Computed values

We ran PBE on tetragonal Pb2Pd(101) (I4/mcm) (slab thickness = 11.1 Å) and found that its work function is 3.98 eV.

When cubic AlCo2Fe(110) (Fm-3m) (slab thickness = 8.0 Å) is calculated with PBE (remark: doubtful: it includes the strain energy of another functional's geometry), the surface energy is 2.30 J/m2.

When R8 germanium(11-20) (slab thickness 7.5 Å, H-passivated) is calculated with LDA, the electron affinity is 3.89 eV.

We ran PBEsol on the (110) face of orthorhombic tantala (Ta2O5) (Cmmm) (slab thickness = 11.1 Å) and found that its electron affinity is 4.15 eV. As measured, Ta2O5 (phase not stated) has an electron affinity of 3.2 eV.

We ran PBE on orthorhombic CoSiV(010) (Pnma) (slab thickness = 8.8 Å) and found that its work function is 4.70 eV.

When orthorhombic As2In3P(010) (Imm2) (slab thickness = 19.2 Å) is calculated with TPSS (remark: doubtful: it includes the strain energy of another functional's geometry), the surface energy is 0.44 J/m2.

When Se on the As site in monoclinic AsIn3Sb2 (Cm) (site fraction 1/5) is calculated with PBE (remark: doubtful), the substitution energy is -0.42 eV.

We ran r2SCAN on monoclinic ordered Sc0.8Al0.2N(100) (C2/m) (slab thickness = 9.0 Å) and found that its work function is 3.40 eV.